First-principles data

Within rMS-RPBEl, InPtY2 (P4/mmm) (remark: doubtful: it includes the strain energy of another functional's geometry) is found to have a formation energy per atom of -0.89 eV per atom.
Within HSE12s, the (110) surface of Sc3Te2S2 (C2/m) (10.7 Å film) (remark: doubtful: it includes the strain energy of another functional's geometry) is found to have a surface energy per unit area of 0.62 J m-2.